Formula  Case  Theory  Remark  Initial-state Zn 1s binding-energy shift (relative to its element's mean in the defect-free film) [eV]  Initial-state Zn 1s binding-energy shift (relative to the same atom without the defect) [eV]
amorphous InZnO_x (In/Zn = 1/2)  Zn atom (bonded to 4 O; 3.61 Å from the defect) at an O vacancy holding two H (charge 0; as two H on metals; the missing O was bonded to 1 In and 3 Zn; nearest metals Zn at 1.9 Å, Zn at 2.0 Å, In at 2.1 Å, Zn at 2.7 Å and Zn at 2.9 Å)  r2SCAN meta-GGA  not checked against measurements; a learned potential made the glass; with the core hole its sign may differ  0.05  0.02
amorphous In-Ga-Zn oxide (In:Ga:Zn = 2:1:3)  Zn atom (neighbours O at 1.90, 1.93, 1.98 and 2.43 Å; nearest metal Zn at 2.82 Å; 3.81 Å from the defect) at an O vacancy (charge +2; the missing O was bonded to 2 Ga and 1 Zn; nearest metals Ga at 1.4 Å, Zn at 2.2 Å, Ga at 2.5 Å, Zn at 2.7 Å and Zn at 2.8 Å)  r2SCAN meta-GGA  not checked against measurements; a learned potential made the glass; includes a lasting rearrangement of the glass; without the cell's charged background, about 0.2 eV higher per unit of positive charge; with the core hole its sign may differ  0.67  0.77
amorphous GaZnO_x (Ga/Zn = 1/2)  Zn atom (bonded to 4 O; 2.98 Å from the defect) at interstitial H (charge -1; as H on metal; nearest metals Ga at 1.6 Å, Ga at 2.4 Å, Zn at 3.0 Å, Zn at 3.2 Å and Zn at 3.3 Å)  r2SCAN meta-GGA  not checked against measurements; a learned potential made the glass; usually not the lowest form at this charge; includes a lasting rearrangement of the glass; without the cell's charged background, about 0.2 eV higher per unit of positive charge; with the core hole its sign may differ  0.42  -0.24
amorphous In-Zn oxide (In:Zn = 1:3)  Zn atom (bonded to 5 O; 2.50 Å from the defect) at interstitial H (charge +1; as a hydroxyl; nearest metals Zn at 2.2 Å, Zn at 2.3 Å, Zn at 2.5 Å, Zn at 2.7 Å and Zn at 2.7 Å)  r2SCAN meta-GGA  not checked against measurements; a learned potential made the glass; without the cell's charged background, about 0.2 eV higher per unit of positive charge; with the core hole its sign may differ  0.53  0.18
amorphous InZnO_x (In/Zn = 1/5)  Zn atom (bonded to 4 O; 3.62 Å from the defect) at interstitial H (charge -1; as a hydroxyl; nearest metals Zn at 2.5 Å, Zn at 2.5 Å, Zn at 2.6 Å, Zn at 2.7 Å and In at 2.9 Å)  r2SCAN meta-GGA  not checked against measurements; a learned potential made the glass; it may ionize in a larger cell; metals trap two of the electrons, and in HSE06 such forms are almost never as stable as charge +1; includes a lasting rearrangement of the glass; without the cell's charged background, about 0.2 eV higher per unit of positive charge; with the core hole its sign may differ  0.29  0.03